First-principles data

r2SCAN on HSE06 geometries run on HfO2 (Pca21), N on O's site next to interstitial H, charge +1, spin 1/2, on the O site with 3 Hf at a mean 2.10 Å, about C1 symmetry, nucleus: Hf with 6 O at 2.02 to 2.21 Å and 1 N at 2.49 Å, 2.49 Å from the atom with the most spin (remark: this charge is never the stable one; the electron may be partly the host's own) finished: Voronoi atomic spin population ρ = 0.021 electrons
DD-PBE0 on HSE06 geometries run on 4H-silicon carbide (P63mc), vanadium on the silicon site neighboring phosphorus on the silicon site, 4H polytype, charge 0, spin 1, on the quasi-cubic site of Si and the quasi-cubic site of Si, about C1 symmetry, nucleus: Si with 4 C at 1.84 to 1.90 Å, 3.09 Å from the atom with the most spin, mean of 2 alike finished: Voronoi atomic spin population ρ = 0.010 electrons
PBEsol on HSE06 geometries run on alpha-alumina (R-3c), iridium in an interstitial position (Ir_i), charge +2, spin 1/2, about Ci symmetry, nucleus: Ir with 6 O at 2.03 to 2.22 Å and 2 Al at 2.29 Å, part of the defect and with the most spin finished: Voronoi atomic spin population ρ = 0.612 electrons
DD-PBE0 on HSE06 geometries run on zinc blende gallium phosphide (F-43m), ruthenium on the gallium site (Ru_Ga), charge -1, spin 1, about C3v symmetry, nucleus: P with 4 Ga at 2.35 to 2.37 Å, 5.95 Å from the atom with the most spin, mean of 6 alike (remark: the ground state is unsure) finished: Voronoi atomic spin population ρ = 0.024 electrons
r2SCAN on HSE06 geometries run on diamond cubic silicon (Fd-3m), vanadium in an interstitial position neighboring a gold substitutional, charge +1, spin 1/2, about C2v symmetry, nucleus: Si with 4 Si at 2.36 to 2.37 Å, 7.07 Å from the atom with the most spin, mean of 2 alike (remark: the ground state is unsure; may be spin-contaminated) finished: Voronoi atomic spin population ρ = -0.034 electrons
DD-PBE0 on HSE06 geometries run on monoclinic zirconia (P21/c), hydrogen-scandium pair (H_i–Sc_Zr), charge -1, spin 1/2, about C1 symmetry, nucleus: Sc with 7 O at 2.09 to 2.23 Å and 1 H at 2.27 Å, part of the defect, 4.18 Å from the atom with the most spin (remark: this charge is never the stable one) finished: Voronoi atomic spin population ρ = 0.006 electrons
r2SCAN on HSE06 geometries run on zinc-blende GaAs (F-43m), Si on Ga's site next to a vacancy of Ga, charge -1, spin 1/2, about C1 symmetry, nucleus: Si with 4 As at 2.35 to 2.41 Å, part of the defect, 4.67 Å from the atom with the most spin finished: Voronoi atomic spin population ρ = 0.000 electrons
DD-PBE0 on HSE06 geometries run on zinc-blende SiGe (F-43m), Sn on Ge's site next to a vacancy of Si, an ordered alloy, charge +1, spin 1/2, about Cs symmetry, nucleus: Sn with 3 Si at 2.68 to 2.71 Å, part of the defect, 3.21 Å from the atom with the most spin (remark: sensitive to the k-mesh) finished: Voronoi atomic spin population ρ = 0.004 electrons
DD-PBE0 on HSE06 geometries run on wurtzite AlN (P63mc), Si on Al's site next to Zr on Al's site, charge 0, spin 1, about C1 symmetry, nucleus: Al with 4 N at 1.84 to 1.91 Å, 3.19 Å from the atom with the most spin finished: Voronoi atomic spin population ρ = 0.010 electrons